compound	space group	case	functional	remark	result
CoPaSi₃	I4mm	H at an interstitial site (Hᵢ)	r2SCAN	-	binding energy of one added H atom -0.48 eV; volume that one added H atom takes up 2.5 Å³
AlCu₄Y	Cmmm	H at an interstitial site (Hᵢ)	r2SCAN	-	binding energy of one added H atom 0.16 eV; volume that one added H atom takes up 1.1 Å³; change of the cell's net moment with one H atom added 0.00 μB
tetraberyllium boride	P4/nmm	H at an interstitial site (Hᵢ)	r2SCAN	-	binding energy of one added H atom -1.09 eV; volume that one added H atom takes up 2.3 Å³; change of the cell's net moment with one H atom added 0.00 μB
CaHfO3	Cmcm	interstitial H	r2SCAN	-	binding energy of one added H atom -2.04 eV; volume that one added H atom takes up 2.7 Å³; change of the cell's net moment with one H atom added 0.00 μB
Cu₄LaCa	P6/mmm	H at an interstitial site (Hᵢ)	r2SCAN	-	binding energy of one added H atom 0.45 eV; volume that one added H atom takes up 1.8 Å³; change of the cell's net moment with one H atom added 0.00 μB
Al₄Th	Imma	H at an interstitial site (Hᵢ)	r2SCAN	-	binding energy of one added H atom -0.02 eV; volume that one added H atom takes up 1.2 Å³; change of the cell's net moment with one H atom added 0.00 μB
ErAl3	Pm-3m	interstitial H	r2SCAN	4f moments left out	binding energy of one added H atom -0.54 eV; volume that one added H atom takes up 3.9 Å³; change of the cell's net moment with one H atom added 0.00 μB
Ga₃Zr	I4/mmm	H at an interstitial site (Hᵢ)	r2SCAN	-	binding energy of one added H atom -0.52 eV; volume that one added H atom takes up 2.6 Å³; change of the cell's net moment with one H atom added 0.00 μB
YNdTe₃	Cmcm	H at an interstitial site (Hᵢ)	r2SCAN	4f moments left out	binding energy of one added H atom -1.07 eV; volume that one added H atom takes up -4.4 Å³; change of the cell's net moment with one H atom added 0.00 μB
Tm5Pd2Pb	I4/mcm	interstitial H	r2SCAN	4f moments left out	binding energy of one added H atom 1.22 eV; volume that one added H atom takes up -1.1 Å³; change of the cell's net moment with one H atom added 0.00 μB
GaPd₂Pr	Pnma	H at an interstitial site (Hᵢ)	r2SCAN	4f moments left out	binding energy of one added H atom 0.09 eV; volume that one added H atom takes up 4.0 Å³; change of the cell's net moment with one H atom added 0.00 μB
Pd₁₃Ca₃	Im-3m	H at an interstitial site (Hᵢ)	r2SCAN	-	binding energy of one added H atom 0.41 eV; volume that one added H atom takes up 2.7 Å³; change of the cell's net moment with one H atom added 0.00 μB
Al₆TbLa₂	P6/mmm	H at an interstitial site (Hᵢ)	r2SCAN	4f moments left out	binding energy of one added H atom 0.43 eV; volume that one added H atom takes up -0.6 Å³; change of the cell's net moment with one H atom added 0.00 μB
Pd3Tl	I4/mmm	interstitial H	r2SCAN	-	binding energy of one added H atom 0.57 eV; volume that one added H atom takes up 2.3 Å³; change of the cell's net moment with one H atom added 0.00 μB
Al₆SrBa	Amm2	H at an interstitial site (Hᵢ)	BEEF-vdW	-	binding energy of one added H atom 0.35 eV; volume that one added H atom takes up -0.8 Å³; change of the cell's net moment with one H atom added 0.00 μB
L12 terbium trialuminide	-	H at an interstitial site (Hᵢ)	r2SCAN	4f moments left out	binding energy of one added H atom -0.52 eV; volume that one added H atom takes up 4.4 Å³; change of the cell's net moment with one H atom added 0.00 μB
PtGd₃	Pnma	H at an interstitial site (Hᵢ)	r2SCAN	-	binding energy of one added H atom 0.87 eV; volume that one added H atom takes up 1.3 Å³; change of the cell's net moment with one H atom added -0.57 μB
L12 Pd₃Lu	-	H at an interstitial site (Hᵢ)	r2SCAN	-	binding energy of one added H atom 0.40 eV; volume that one added H atom takes up 1.8 Å³; change of the cell's net moment with one H atom added 0.00 μB
Pt₂IrZr₃Sc₂	Ama2	H at an interstitial site (Hᵢ)	r2SCAN	-	binding energy of one added H atom 0.98 eV; volume that one added H atom takes up 0.0 Å³; change of the cell's net moment with one H atom added 0.00 μB
AlB2-type niobium diboride	P6/mmm	H at an interstitial site (Hᵢ)	r2SCAN	-	binding energy of one added H atom -2.35 eV; volume that one added H atom takes up 3.0 Å³; change of the cell's net moment with one H atom added 0.00 μB
Ga₂Pd₆Pr₃	Immm	H at an interstitial site (Hᵢ)	r2SCAN	4f moments left out	binding energy of one added H atom 0.18 eV; volume that one added H atom takes up 3.6 Å³; change of the cell's net moment with one H atom added 0.00 μB
HfNiCuSi2	P4/nmm	interstitial H	r2SCAN	-	binding energy of one added H atom -0.85 eV; volume that one added H atom takes up 2.2 Å³; change of the cell's net moment with one H atom added 0.00 μB
Ni₃Sc₂TbSb₃	I-4m2	H at an interstitial site (Hᵢ)	r2SCAN	4f moments left out	binding energy of one added H atom -0.88 eV; volume that one added H atom takes up 6.5 Å³; change of the cell's net moment with one H atom added 0.94 μB
Al₈Co₇	P4/m	H at an interstitial site (Hᵢ)	BEEF-vdW	-	binding energy of one added H atom -0.74 eV; volume that one added H atom takes up 3.3 Å³; change of the cell's net moment with one H atom added 0.00 μB